Calculated properties

DFT-r2SCAN gives a single antimony impurity atom in orthorhombic NiPdSi2 (nickel palladium silicide) (space group Pmc2_1) an enthalpy of dissolution per Sb atom of 1.18 eV, a solution enthalpy ΔH_sol of Sb at the solid solubility limit of 1.21 eV and a Sb impurity relaxation volume Ω_rel of 10.1 Å3.